First-principles data

Crystal  Symmetry  System  Theory  Result
monoclinic Ge5C7  Cm  under biaxial strain of -1.5% in the (010) plane  DFT-r2SCAN  maximum first-shell C–neighbour separation r_max 2.209 Å; out-of-plane strain normal to (010) 0.758 %
monoclinic LaVNbO6  C2  -  PBE+U  unit cell dimension a 11.27 Å; unit-cell edge length b 8.909 Å; length of lattice vector c 5.320 Å; conventional unit cell angle β 115.0 °